DFT results

Compound  Space group  Case  Theory  Remark  Result
ZnIrF6  R-3  Sb_Ir center, 1 in 4  DFT-PBEsol  -  N(E) within ~0.4 eV of EF 0.507 states/eV per atom; near-EF spin polarization -41.10 %; net μ_spin per cell 2 μ_B; max. atomic spin moment ms 0.378 μ_B
Y2Au2Bi  P4/mbm  (100) surface plane, 7.9 Å film  optB88-vdW  -  WF 4.1 eV
TaW2S4Se2  Cm  sheet, 1 layer  SCAN+rVV10  doubtful  WF 5.5 eV
Ti2MoAl  -  (110) film, about 14 Å thick  DFT-PBEsol  -  N(E) within ~0.2 eV of EF 0.959 states/eV per atom
MnFe2CoNi2  P4/mmm  (110) surface plane, 3.4 Å film  PBEsol+DMFT  -  maximum PM-phase persistent d-shell moment 3.856 μ_B; largest unscreened (instantaneous) d-shell local moment 3.943 μ_B
Sc3InGaN5  Imm2  Ge substituting for In, 1 in 5  DFT (r2SCAN)  -  length of lattice vector a 3.157 Å; unit-cell edge length b 4.516 Å; lattice parameter c 15.71 Å; mean distance between the dopant and its 6 nearest neighbours 2.125 Å; change in cell volume per atom -0.701 %
MnPdNiGa  I-4m2  (100) surface plane, 3.8 Å film  r2SCAN+SOC  -  WF 4.3 eV
Nb2PN  P6_3/mmc  Se_P center, 25% Se  vdW-DF-cx  -  N(E) within ~0.4 eV of EF 0.524 states/eV per atom
AlBN2  R3m  (11-20) surface plane, 7.1 Å film  DFT-PBEsol  -  electron affinity χ 2.9 eV
RbNbAsO5Cl  P4/nmm  (100) surface plane, 6.7 Å film  hybrid DFT (HSE06)  -  surface energy 0.3 J/m²
δ-AuSn  P63/mmc  Y substituting for Sn, 25% Y  HISS  -  N(E) within ~0.4 eV of EF 0.334 states/eV per atom
V5S4  I4/m  Br_S center, 1 in 12  DFT-PBEsol  -  N(E) within ~0.4 eV of EF 0.648 states/eV per atom
Mg5Zn3  P6_3/mcm  Sn_Zn center, 1 in 12  DFT (r2SCAN)  -  N(E) within ~0.4 eV of EF 0.350 states/eV per atom
TaW2MoSe8  Cm  V_W[0] center (site 1 of 2), 24-atom cell, from the pure elements  rVV10  -  E_form 3.9 eV
PtNi2Sn4  R-3m  Sn_i[0] center, 28-atom cell  DFT (r2SCAN)  -  maximum host-atom displacement Δr_max 2.373 Å
WPt12  Im-3  -  EAM (force field)  -  shear modulus (VRH average) 49.95 GPa; modulus of elasticity (Hill average) 139.5 GPa; C11 309.9 GPa; C12 182.2 GPa; C44 42.37 GPa; Poisson's ratio (Voigt–Reuss–Hill average) 0.397
YPt4Ge  -  (001) film, about 14 Å thick (on the ordered crystal's own axes), with La for the outermost Y  hybrid DFT (HSE06)  -  N(E) within ~0.2 eV of EF 0.271 states/eV per atom
GeSi8C  Imm2  P_Si center (site 5 of 8), 1 in 40  hybrid DFT (HSE06)  -  N(E) within ~0.4 eV of EF 0.106 states/eV per atom
SbSeCl  P3m1  sheet, 3 layers  TASK  doubtful  electron affinity χ 3.8 eV
La2YBiTe2  C2  -  PET-OMAD-S (machine-learned potential)  -  compression modulus 57 GPa
ZrSnS4  Pmn2_1  sheet, 2 layers  DFT (LDA)  -  electron affinity χ 6.5 eV
Li2CuRhO4  P2/m  Au substituting for Cu, 1 in 4  DFT (r2SCAN)  -  near-EF spin polarization -31.70 %; max. atomic spin moment ms 0.608 μ_B
Zr3ZnN  Cmcm  (110) surface plane, 12.7 Å film  HSEsol  -  WF 3.2 eV
InAl4PSb4  I-4  (100) surface plane, 9.6 Å film  HSEsol  -  E_vac − E_VBM 5.2 eV